Computed values

At the r2SCAN level, Y3IrO (Cmcm) shows a CIE L* of 71, a CIELAB red-green coordinate a* of -2, a color parameter b* of 8 and a chroma C* of 8.